DFT results

Compound & Space group & Functional & Result \\
\hline
Sr5ZnGa6S15 & Ama2 & r2SCAN+SOC & spin-orbit-induced spin splitting in the valence band 0.00 meV; VB spin-splitting coefficient α 0.10 eV Å; conduction-band spin splitting 0.00 meV \\
MnIr5Ga4 & P4/mmm & DFT (r2SCAN) & magnitude of the Mn spin magnetic moment with spin-orbit coupling 3.91 Bohr magnetons \\
RhAsS & P2_13 & DFT (r2SCAN) & incompressibility 155 GPa \\
Fe2Co8Ni & C2/m & DFT (r2SCAN) & shortest Fe–Co distance 2.43 Å; shortest Co–Co distance 2.46 Å; shortest Co–Ni distance 2.46 Å \\
C15H14F2N2Si & P-1 & r2SCAN+rVV10 & principal EFG component V_zz at the Si site -5.98 ×10²¹ V/m²; (V_xx − V_yy)/V_zz at the Si site 0.93 \\
CrMnRh6 & P4/mmm & DFT (r2SCAN) & elastic stiffness C11 418 GPa; elastic stiffness C12 91.7 GPa; elastic stiffness C13 172 GPa; elastic stiffness C33 344 GPa; elastic stiffness C44 172 GPa; elastic stiffness C66 86.0 GPa \\
SrRuIrGa2 & I-4m2 & DFT (r2SCAN) & per-atom electron population of the occupied Ru(4d) states 7.6; occupied Ru 4d band centre relative to E_F -1.46 eV; per-atom electron population of the occupied Ir(5d) states 8.2; occupied Ir 5d band centre relative to E_F -2.14 eV; per-atom electron population of the occupied Ga(4s) states 1.2; occupied Ga 4s band centre relative to E_F -6.51 eV \\
AgZn3 & Pmmn & DFT (r2SCAN) & reflectance dip wavelength 720 nm; dip reflectivity R_dip 52 % \\